First-principles data

Crystal; Theory; Remark; Result
largely disordered Mg3V on amorphous Al2O3 with 7 O/nm² between them; r²SCAN with HSE06 band edges; "a learned potential made the glass; doubtful"; hole Schottky barrier 5.096 eV
crystalline ZrC in contact with a-Al2O3, interfacial oxygen 7 nm⁻²; r²SCAN; a learned potential made the glass; work function Φ of the detached electrode 4.703 eV
tetragonal SnF4(001) covered by delafossite PtCoO2(0001); r²SCAN+rVV10; -; "minimum atom–atom distance between film and substrate 2.02 Å; interface dipole -2.14 eV"
Ga-terminated Ti2GaC(0001) covered by Tl(0001); r²SCAN+rVV10; -; "interface separation energy 1.23 J/m^2; interfacial work of adhesion (bounded above by 2γ of the metal) 0.94 J/m^2; Young–Dupré contact angle 0 deg; interfacial spacing d 2.58 Å"